Calculated properties

## amorphous phase of In-Ga-Zn-O with 1:4:1 cation stoichiometry, O atom (bonded to 3 Ga; 2.83 Å from the defect) at an O vacancy (charge +2; the missing O was bonded to 1 In, 1 Ga and 1 Zn; nearest metals Ga at 2.0 Å, Zn at 2.3 Å, In at 2.8 Å, Ga at 3.1 Å and Zn at 3.1 Å)
DFT-r2SCAN results
remark: not checked against measurements; a learned potential made the glass; includes a lasting rearrangement of the glass; without the cell's charged background, about 0.2 eV higher per unit of positive charge; with the core hole its sign may differ
O 1s BE shift (initial state only) vs. mean O BE of the defect-free film: -0.38 eV
initial-state oxygen 1s core-electron binding energy minus that of the same atom without the defect: -0.25 eV

## Ni adatom at a close-packed step edge on Ni(100)
transition-state theory on RPBE results
remark: the same calculation in r2SCAN+rVV10 missed its lab check on barriers; the prefactor is assumed, and may be tenfold off
frequency per pathway of exchange descent at the step edge at 25 °C: 0.057 s⁻¹
frequency per pathway of exchange descent at the step edge at 100 °C: 34 s⁻¹
frequency per pathway of exchange descent at the step edge at 250 °C: 49000 s⁻¹
frequency per pathway of exchange descent at the step edge at 400 °C: 2.7e+06 s⁻¹

## rutile tin(IV) oxide, iridium dopant on a tin site, charge +2, spin 1/2, about D2h symmetry, nucleus: O with 1 Ir at 1.95 Å and 2 Sn at 2.11 to 2.16 Å, 1.95 Å from the atom with the most spin, mean of 4 alike
DFT-HSE06 results
¹⁷O Fermi contact term: -11.0 MHz
¹⁷O anisotropic HFCC A<sub>aniso</sub> (A∥ = A<sub>iso</sub> + 2A_aniso): -18.7 MHz
¹⁷O quadrupole coupling constant: -5.03 MHz
EFG asymmetry parameter η: 0.77
atomic spin population (Voronoi partitioning): 0.110 electrons
local s-channel spin population (PAW-sphere projection): 0.002 electrons

## cyclo[C(CH<sub>3</sub>)(NCH<sub>3</sub>)N(CH<sub>3</sub>)SiH]* + * → cyclo[C(CH<sub>3</sub>)(NCH<sub>3</sub>)N(CH<sub>3</sub>)Si]* + H* over Co(0001)
r2SCAN+rVV10//rev-vdW-DF2 results
remark: not checked against measurements
ΔE of reaction with adsorbates at infinite separation: -0.36 eV

## the reaction Ru(acac)2(CO)2* → Ru(acac)2(CO)* + CO* on Ru(0001) precovered with 23.9 B per nm², 1.59 nm² cell, acac: acetylacetonate
harmonic transition-state theory on RPBE//rev-vdW-DF2 results
remark: the surface itself rearranges; the barrier may be too high, as the path starts above the reactants' lowest state; the saddle has no imaginary mode on a rigid slab; the search may have missed a lower arrangement of the layer; may be too fast, as any rise to the separated fragments isn't counted; the reactant is unbound in this method, so this means little
base-10 logarithm of the forward reaction rate constant in s⁻¹ at 200 °C: 1.1
base-10 logarithm of the forward reaction rate constant in s⁻¹ at 300 °C: 3.2
base-10 logarithm of the forward reaction rate constant in s⁻¹ at 400 °C: 4.7

## near-interface O vacancy in HfO<sub>2</sub>/Ge(001), 3.4 Å into the amorphous HfO2 from interface 1, the upper (001) face of Ge against HfO2, at a site bonded to 3 Hf
HISS results
remark: one site in one model; shallow levels aren't counted; includes a wider rearrangement of the stack; the defect moves or rebonds away from this site; a lower structure may be missing
energetically favored charge state with E<sub>F</sub> at the VBM of germanium: 2 e
q at E<sub>F</sub> = E<sub>CBM</sub> of Ge: 0.00 e

## wurtzite-type GaN containing 4.17 at.% substitutional arsenic on an anion basis, stress-free, Ga48N46As2 cell, lowest unconstrained path found for polarization reversal in 48 formula units
r2SCAN+rVV10 results
volume per cation at the transition state: 23.74 Å³
c/a (TS): 1.626
theoretical E<sub>gap</sub> (at the transition state): 1.55 eV

## α-aluminum(III) oxide (R-3c), carbon dopant on an aluminum site paired with a calcium dopant on an aluminum site, charge +1, spin 1/2, about C1 symmetry, nucleus: C with 3 O at 1.28 to 1.30 Å, part of the defect, 2.71 Å from the atom with the most spin
r2SCAN on HSE06 geometries results
remark: a lower, rearranged state exists
atomic spin population (Voronoi partitioning): 0.000 electrons

## cyclo[C(CH<sub>2</sub>CH<sub>3</sub>)CH<sub>2</sub>CH<sub>2</sub>CH<sub>2</sub>CH]/Ni<sub>2</sub>Al<sub>3</sub>(10-11) adsorption system (Al-terminated surface)
r2SCAN+rVV10//rev-vdW-DF2 results
remark: the same calculation in rev-vdW-DF2 missed its lab check on binding energies
ΔG<sub>ads</sub> (harmonic approximation, 200 °C, 10 Pa): -0.26 eV
ΔG<sub>ads</sub> (harmonic approximation, 300 °C, 10 Pa): 0.02 eV
ΔG<sub>ads</sub> (harmonic approximation, 400 °C, 10 Pa): 0.30 eV

## Si(001) with an overlayer of Al<sub>2</sub>O<sub>3</sub>, added F atom (bonded to 1 Si at 1.60 Å; 0.4 Å into the amorphous Al2O3 from the interface) at a Si dangling bond (backed by two Si and one O) with added F (charge 0; 0.2 Å into the Si from the interface) in a stack
PBEsol ΔSCF on HSE06 geometries results
remark: atoms' shifts narrowly missed their lab check; one small model of the interface
F 1s BE (vs. Si VBM, calibrated to one measured peak): 685.54 eV

## SnSSe (S-Sn-Se from the bottom) on ZrSe<sub>2</sub> at an upper-layer sliding of 5/6 of the long cell diagonal from AbC CbA stacking, sites lettered from the bottom, anions in capitals, strained to a common lattice, AbC AcB is at 1/3
r2SCAN+rVV10 results
remark: not checked against measurements
energy measured from that of the AbC AcB stacking sequence: 52.91 meV per unit cell
d<sub>int</sub> (distance between the layers' facing atomic planes): 3.448 Å
ΔV (top vacuum − bottom vacuum): 331.9 mV

## amorphous gallium-zinc oxide (1:2 Ga:Zn), Zn atom (bonded to 3 O; 3.67 Å from the defect) at an O vacancy holding one H (charge +1; as H on metal; the missing O was bonded to 3 Ga; nearest metals Ga at 1.8 Å, Ga at 1.9 Å, Ga at 2.5 Å, Zn at 3.4 Å and Zn at 3.6 Å)
DFT-r2SCAN results
remark: not checked against measurements; a learned potential made the glass; includes a lasting rearrangement of the glass; without the cell's charged background, about 0.2 eV higher per unit of positive charge; with the core hole its sign may differ
Zn 1s BE shift (initial state only) vs. mean Zn BE of the defect-free film: 0.79 eV
initial-state zinc 1s core-electron binding energy minus that of the same atom without the defect: -0.14 eV

## gaseous SiF2(OSiH3), name: difluoro(siloxo)silicon
G0W0@ωB97X-D3(BJ)//ωB97X-D3(BJ) results
remark: not checked against measurements
binding energy of the occupied level numbered 13 from the HOMO, degenerate sets counted once: 18.9 eV
binding energy of the occupied level numbered 14 from the HOMO, degenerate sets counted once: 20.5 eV
binding energy of the occupied level numbered 15 from the HOMO, degenerate sets counted once: 31.7 eV
binding energy of the occupied level numbered 16 from the HOMO, degenerate sets counted once: 37.6 eV

## a-HfO<sub>2</sub> functionalized with OH at 6.7 groups/nm², O atom (in a molecule with no bond to the surface; bonded to C; one of 6 alike) of intact adsorbed Mo(CO)6, coverage 0.84 per nm²
r2SCAN ΔSCF on r2SCAN+rVV10 geometries results
remark: its lab check passed, but had no case like this; one small patch, and a learned potential made the glass
O 1s BE (vs. E<sub>vac</sub> of the adsorbate-free surface, one-point calibration to experiment): 538.79 eV
E<sub>B</sub>(O 1s) − E<sub>B</sub>(substrate O 1s): 4.44 eV
O 1s CLS in the initial-state approximation, relative to the substrate peak: 3.86 eV
final-state (screening) contribution to the O 1s binding energy shift from the substrate line: 0.58 eV

## OH-terminated SiO<sub>2</sub>(101) (α-cristobalite, single silanols, 4.9 OH nm⁻²), etch step (*CH2)SiF(CH3)2 + HF(g) + H2O(g) → *CH3 + H2O(g) + SiF2(CH3)2(g) (HF breaking the last Si-C back bond, with H2O as the proton's relay), 1.63 nm² cell
r2SCAN+rVV10 results
remark: not checked against measurements
total binding energy of the two coadsorbed reactants relative to the free molecules and surface (negative if bound): -1.35 eV
E<sub>rxn</sub> (non-interacting products minus non-interacting reactants): -1.11 eV
reaction energy from separated reactants to separated products at the most favorable site found: -1.17 eV
reaction energy from separated reactants to adsorbed products: -2.21 eV
energy required to desorb both gaseous products: 1.11 eV

## Mg-doped 3C-SiC (F-43m) with 3.12% of the Si sites substituted (1.5×10²¹ cm⁻³), periodic array of neutral dopants, at the undoped r2SCAN lattice, no spin-orbit coupling
HSE06 on r2SCAN geometries results
remark: not checked against measurements; the valence band edge is ill-defined
theoretical second-lowest minority-spin in-gap impurity band, mean energy above the VBM: 0.93 eV
theoretical lower edge of the second-lowest minority-spin impurity band in the band gap relative to the VBM: 0.83 eV
theoretical E<sub>max</sub> of the second-lowest minority-spin gap-state band above the VB edge: 0.98 eV
occupancy of the second-lowest minority-spin band of impurity states in the forbidden gap: 0.0 %
share of the second-lowest minority-spin impurity band in the gap residing on Mg: 6 %
contribution from atoms neighbouring the Mg impurity to the second-lowest-lying minority-spin defect band in the gap: 45 %

## MoOF<sub>4</sub>* → MoF<sub>4</sub>* + O* on Mo(110) precovered with 10.7 O/nm², 1.12 nm² cell
harmonic transition-state theory on RPBE//rev-vdW-DF2 results
remark: the layer rearranges into a higher form than its reference, and a lower one may exist; an adsorbed state may be short-lived; the layer has a lower arrangement that the search missed; may be too fast, as any rise to the separated fragments isn't counted; the reactant is unbound in this method, so this means little
base-10 logarithm of the forward reaction rate constant in s⁻¹ at 200 °C: 1.7
base-10 logarithm of the forward reaction rate constant in s⁻¹ at 300 °C: 3.6
base-10 logarithm of the forward reaction rate constant in s⁻¹ at 400 °C: 5.0

## a-InGaZnO<sub>4</sub> functionalized with OH at 6.9 groups/nm², Cl atom (in Cl4Ta; bonded to Ta; accepting an H bond from O; one of 2 alike) of reacted TaCl5 (split into Cl4Ta (on In and O) and Cl (on Ga)), coverage 0.86 per nm²
HSE06 ΔSCF on r2SCAN+rVV10 geometries results
remark: not checked against measurements; one small patch, and a learned potential made the glass; the surface is metastable, as it has a lower form; other products may be lower
Cl 2p3/2 chemical shift referenced to gas-phase TaCl<sub>5</sub>, mean of 5 Cl bonded to Ta: -2.41 eV

## amorphous indium-zinc oxide (1:3 In:Zn), Zn atom (bonded to 4 O at 1.91 to 2.06 Å), defect-free, quenched sample 5
HSE06 on r2SCAN geometries results
remark: such values missed their lab check; a learned potential made the glass
⁶⁷Zn NMR quadrupolar coupling parameter C_Q: 29.5 MHz

## ZrN (zirconium(III) nitride) (Fm-3m), isolated [111] wire in vacuum, 0.62 nm in diameter,, 20 atoms per repeat, as Zr10N10
PBEsol on rescaled r2SCAN geometries results
N(E<sub>F</sub>) (with broadening, E<sub>F</sub> within the gap): 0.151 states/(eV atom)

## (001)-oriented polar orthorhombic ZrO<sub>2</sub> (space group Pca2_1) between short-circuited titanium-terminated TiN(111) electrodes, 8 cation planes thick, rock-salt TiN strained to fit the film, abrupt single-domain model, polarization counted from cubic fluorite, with 1/2 O removed for each outermost cation at its top interface, at the top electrode
PBEsol with a finer k-mesh on r2SCAN+rVV10 geometries results
remark: the same calculation in r2SCAN+rVV10 missed its lab check; a band edge is near the Fermi level in r2SCAN+rVV10, so carriers may spill into the film; electrons in the film probably pin an interface's barrier; includes any change in the interface's bonding
change in the interfacial barrier E<sub>C</sub> − E<sub>F</sub> on ferroelectric switching (P away from minus toward the electrode): 0.46 eV

## the reaction Al(C2H5)Cl2* → Al(C2H5)Cl* + Cl* on Al/Ru-terminated RuAl(110)
harmonic transition-state theory on RPBE//rev-vdW-DF2 results
remark: the saddle is mainly another motion than the bond's breaking
base-10 logarithm of the forward reaction rate constant in s⁻¹ at 200 °C: 11.0
base-10 logarithm of the forward reaction rate constant in s⁻¹ at 300 °C: 11.4
base-10 logarithm of the forward reaction rate constant in s⁻¹ at 400 °C: 11.7
base-10 logarithm of the per-site reverse rate constant in s⁻¹ at 300 °C and unit coverages: 12.6
log10 of the reaction probability per incident gas molecule at 300 °C: 0.0

## Si(100)-(2×1), with one Br on each dimer atom, one impact of a neutral 75 eV Ar atom, incident along the normal, aimed at a point 0.1 Å from the highest atom, which is Br, on a line that passes 0.10 Å from Br 2.1 Å above the top and 0.70 Å from Si at the top, slab at 0 K, depths below the host's highest atom, negative above it
r2SCAN molecular dynamics results
remark: one trajectory, not a mean
potential energy change at 25 fs: 10.21 eV
potential energy change at 33.2 fs: 5.83 eV
potential energy change at 42.1 fs: 8.91 eV
potential energy change at 83.1 fs: 29.93 eV
potential energy change at 544.6 fs: 27.51 eV

## the gas-phase silylation TaI5 + SiHCl3 → Ta(SiCl3)I4 + HI
transition-state theory with Eckart tunneling on PW6B95-D3(BJ)//ωB97X-D3(BJ) results
remark: not checked against measurements
log10 of the high-pressure-limit rate constant (cm³ molecule⁻¹ s⁻¹) at 100 °C: -29.6
log10 of the high-pressure-limit rate constant (cm³ molecule⁻¹ s⁻¹) at 200 °C: -26.8
log10 of the high-pressure-limit rate constant (cm³ molecule⁻¹ s⁻¹) at 300 °C: -24.9
log10 of the high-pressure-limit rate constant (cm³ molecule⁻¹ s⁻¹) at 400 °C: -23.5